## hexagonal Bi2Zr7 (P-62m)
r2SCAN meta-GGA results
real part of the dielectric function at 633 nm: -1.5
imaginary part of the relative permittivity at 633 nm: 24

## orthorhombic ZrHf6Sc (Amm2)
r2SCAN meta-GGA results
real part of the dielectric function at 633 nm: 4.6
imaginary part of the relative permittivity at 633 nm: 22